DFT results

According to rVV10, PtV2S6 [C2/m, #12] (-1% axial strain in the [010] direction) has a calculated band gap of 0.0 eV.
At the r2SCAN+D3(BJ) level, TaS2 [R-3m] (at 4 GPa) shows a reflectance at 589 nm of 41.70 %, a refractive index at 589 nm of 1.689, an extinction coefficient at 589 nm of 2.087, a refractive index at 193 nm of 2.756 and an extinction coefficient at 193 nm of 1.969.
At the PET-MAD-S 1.6 (machine-learned potential) level, Al3Se2S [Immm, #71] shows a lowest optical phonon at the zone centre (negative if imaginary) of -43.01 cm⁻¹.
At the DFT (r2SCAN) level, In3BP4 [Imm2, #44] (biaxially strained by -1.2% in the (001) plane) shows a longest distance from P to its first shell of neighbours of 2.593 Å and a strain normal to the (001) plane of 1.099 %.
According to SevenNet-l3i5 (machine-learned potential), MnNi4Ge6 [I-42m, #121] has a lowest optical phonon at the zone centre (negative if imaginary) of 36.30 cm⁻¹.
At the SCAN level, NaAg3HfS4 [Ima2] (remark: doubtful: it includes the strain energy of another functional's geometry) shows an energy relative to the P-43m order of 78.20 meV/atom.
According to SevenNet-0 (machine-learned potential), Fe7Ni9 [I4/mmm, #139] (remark: not the ground state; doubtful: it relaxed to a cell whose proportions differ from the given one's by over 8%) has a volume of 11 Å³ per atom.
According to DFT-PBEsol, Nb2Os3Co [R-3m, #166] has a volume of 15 Å³ per atom.
At the DFT-PBEsol level, MgLi2SiTe4 [I-42m, #121] shows an elastic Debye temperature of 168.1 K.
According to TM, Hf2Zr3N4 [P-3m1, #164] has a volume of 13 Å³ per atom.
According to WC, Ag8Ni [I4/mmm] (remark: doubtful: it includes the strain energy of another functional's geometry) has a formation energy of 0.1 eV per atom.
At the DFT-PBEsol level, Cs6AgAuSe2 [P-6m2, #187] shows a lowest optical phonon at the zone centre (negative if imaginary) of -25.69 cm⁻¹, a mean electronic relative permittivity of 4.107 and a long-wavelength refractive index (mean over directions) of 2.027.
According to OFR2, Sr2RuS4 [I4/mmm, #139] has a density of states within about 0.2 eV of the Fermi level of 0.677 states/eV per atom.
At the DFT-PBEsol level, ScAgV2O7 [C2, #5] (-2.4% axial strain in the [100] direction) shows an energy relative to the unstrained cell of 1.911 meV/atom and a uniaxial stress, positive in tension of -1.732 GPa.
At the HSE06+D3(BJ) level, C32H30O8S2 [P-1, #2] (P = 1 GPa) (remark: doubtful: the cell isn't fully relaxed) shows a calculated smallest direct gap of 1.257 eV and a hole mass (harmonic mean over directions) of 5.258 m_e.
At the r2SCAN-L level, Nb2AlC MAX phase [P63/mmc] shows a volume of 15 Å³ per atom.
According to DFT (r2SCAN), zirconium dodecaboride [Fm-3m, #225] (biaxially strained by +2% in the (001) plane) has a density of 3.526 g/cm³, a mean distance to the nearest neighbour of 1.778 Å, a shortest distance from Zr to its first shell of neighbours of 2.733 Å, a longest distance from Zr to its first shell of neighbours of 2.799 Å and a strain normal to the (001) plane of -0.956 %. Measurements on unstrained ZrB12 (cubic, Fm-3m) find a density of 3.63 g/cm³.
At the DFT-PBEsol level, MnPt4Cd3 [Pmmm, #47] (lattice parameters set to MnPt4Zn3 values) shows a magnetic moment of 0.6 μB per atom.
According to DFT (LDA), CuHgTlTe3 [Cm, #8] has a bulk modulus of 48 GPa.
According to DFT-PBEsol, Ni2Se3 [R-3] has a volume of 17 Å³ per atom.
At the DFT (r2SCAN) level, YGeTaO6 [P42nm, #102] shows an electron effective mass of 1.22 electron masses.
At the DFT-PBEsol level, hcp iron [P63/mmc, #194] (+2% axial strain in the [1-100] direction) shows a density of states within about 0.2 eV of the Fermi level of 1.183 states/eV per atom, a mean Fermi velocity of 3.658 10⁵ m/s, an energy relative to the unstrained cell of 6.318 meV/atom and a uniaxial stress, positive in tension of 9.993 GPa.
According to DFT (LDA), AuGaF5 [P4/n] (remark: doubtful: differences from other cells or methods may come from unequal k-meshes, smearings or other settings) has a density of states within about 0.4 eV of the Fermi level of 0.278 states/eV per atom.
According to DFT-PBEsol, ZrMn2Pd9 [P4/mmm] has a magnetic moment of 0.7 μB per atom.
At the DFT (r2SCAN) level, B1 yttrium nitride shows a Poisson's ratio (Hill average) of 0.198, a longitudinal speed of sound in a polycrystal of 7.658 km/s, a transverse speed of sound in a polycrystal of 4.700 km/s and an elastic Debye temperature of 630.9 K.
At the SevenNet-l3i5 (machine-learned potential) level, PtCu5 [Cmmm, #65] (P = 5 GPa) shows a volume of 12 Å³ per atom.
At the DFT-PBEsol level, FeGaAl [I4mm, #107] (P = 2 GPa) shows a volume of 12 Å³ per atom.
At the DFT (r2SCAN) level, TiMnO3 [R3c, #161] shows a lattice constant a of 5.175 Å, a lattice constant c of 13.81 Å, a density of 4.691 g/cm³, a mean distance to the nearest neighbour of 1.916 Å, a shortest distance from Mn to its first shell of neighbours of 2.095 Å and a longest distance from Mn to its first shell of neighbours of 2.243 Å. When it is measured, a = 5.205, c = 13.699 Å (II, 298 K) and the density is 4.68 g/cm³ (LiNbO3 structure (MnTiO3-II)).
According to MACE-MPA-0 (machine-learned potential), FePb2SeTe2 [C2/m, #12] has a lowest optical phonon at the zone centre (negative if imaginary) of 28.10 cm⁻¹.
At the MVS level, silicon carbide [P3m1, #156] (under +1.5% shear between [11-20] and [0001]) shows an onset of strong absorption (10 per μm) of 5.273 eV, a reflectance at 589 nm of 19.43 %, a refractive index at 589 nm of 2.576, an extinction coefficient at 589 nm of 0.000, a refractive index at 193 nm of 3.746 and an extinction coefficient at 193 nm of 0.936. Experimentally, unstrained SiC (α, wurtzite, P63mc) has a refractive index of 2.7 (at 420 nm, close to bandgap wavelength).
At the DFT-PBEsol level, MgCd4O5 [I4/m] shows a formation energy of -1.4 eV per atom.
According to SevenNet-l3i5 (machine-learned potential), Co2Ni2AgAl5 [P2/m, #10] has a formation energy of -0.5 eV per atom.